Calculated properties

Ba3Sn2SbO9 in P-3m1, (11-22) surface by DFT-r2SCAN → surface energy per unit area 0.88 J m-2
NiMgP2O7 in C2, #5 by r2SCAN+U → mass density 3.66 g/cm^3, energy relative to the most stable decomposition products 7 meV/atom
HoB12 (holmium boride) in Fm-3m, #225, (110) slab by DFT-r2SCAN → E_vac − E_F 3.64 eV [lab value: HoB12 (phase not stated): work function = 4.43 eV (compact sample, effective value at 1900 K, thermionic emission)]
TlCuO (thallium copper oxide) in P2_1/m, #11 by phonons at Γ and the response to a field (r2SCAN+U) → relative permittivity ε_r (static, AMSET input) 13.9, effective polar phonon energy 22 meV